RaCoTeO6 (P312), neutral O self-interstitial (O_{i}), 27-atom cell, from the pure elements | r2SCAN meta-GGA | formation energy 2.10 eV
Rh-In compound RhIn5 (I4/mcm), neutral Rh self-interstitial (Rh_{i}), 24-atom cell, In-rich | DFT (PBEsol) (remark: doubtful) | formation energy 0.42 eV